Simulation summary

At the AM05 level, Ge substituting for Ga (next to 4 Sb) in Ga2AsSb [P3m1] (1 in 16) (remark: doubtful: it includes the strain energy of another functional's geometry) shows a substitution energy of 0.89 eV.